First-principles data

At the DFT-r2SCAN level, a (110)-oriented surface of tetragonal AlFe5Si4 (No. 123) (without spin polarization) shows a surface energy of 2.30 J/m².

According to DFT-r2SCAN, a (331)-oriented surface of cubic Ir7Rh (No. 225) has a surface energy of 2.89 J/m².